DFT results

trigonal platinum ditelluride (P-3m1, No. 164) by DFT-LDA → electronic density of states at the Fermi level N(E<sub>F</sub>) 0.458 states/eV per atom, ⟨v<sub>F</sub>⟩ 5.650 10⁵ m/s
rhombohedral Li<sub>2</sub>TaNbO<sub>6</sub> (R-3, No. 148), +0.8% [1-100] uniaxial strain by DFT (PBE) → mean transverse strain ε<sub>trans</sub> -0.173 %
orthorhombic Au<sub>3</sub>Cu<sub>3</sub>Sn<sub>2</sub> (Amm2, No. 38) by DFT (r2SCAN) (remark: doubtful: it includes the strain energy of another functional's geometry) → formation enthalpy 0.05 eV atom⁻¹
hexagonal ordered Hg<sub>0.5</sub>Zn<sub>0.5</sub>S (P6<sub>3</sub>mc, No. 186) by DFT-LDA → lowest Γ-point phonon frequency excluding acoustic modes (imaginary reported as negative) 24.09 cm-1
monoclinic ZrSn<sub>3</sub>S<sub>6</sub>Te<sub>2</sub> (Cm, No. 8), +3.6% biaxial strain parallel to (001) by DFT (PBE) → V/N 29.1 A^3/atom
trigonal ZrSSe (P-3m1, No. 164) by hybrid DFT (HSE06) → theoretical band gap E<sub>g</sub> 0.93 eV; vs expt.: band gap 1.46 eV (single crystal, n-type, approximate)
orthorhombic ZrW<sub>3</sub>Si<sub>4</sub> (Pmm2, No. 25) by revPBE → density of states within about 0.2 eV of the Fermi energy 0.429 states/eV per atom
trigonal TaMo<sub>7</sub>N<sub>8</sub> (P3m1, No. 156) by MACE-MPA-0 (machine-learned potential) → V/N 10.1 A^3/atom